Calculated properties

added bromine atom in amorphous TiSi, averaged over cells | r2SCAN on a learned potential's geometries (remark: an unconverged hop may be higher; the chain of hops may not join up in DFT; a learned potential made the glass) | mean hop length along the easiest endless path: 1.2 Å
added boron atom in amorphous WN, averaged over cells | r2SCAN on a learned potential's geometries (remark: one hop may have a higher saddle; an unconverged hop may be higher; a learned potential made the glass) | mean hop length along the easiest endless path: 1.2 Å